Calculated properties

According to PBEsol, the point defect Co_Cu in Cu2SrO3 (Cmmm, No. 65) (8.33% Co doping) has a density of states within about 0.4 eV of the Fermi level of 0.377 states/eV per atom, a spin polarisation near the Fermi level of -22.89 %, a net spin moment of the cell of 2.037 μB and a largest spin moment on one atom of 1.452 μB. According to r2SCAN, the AlNiPt2Co2(1 1 0) surface (P4mm, No. 99) (5.7 Å thick layer) has a surface energy of 2.00 J/m².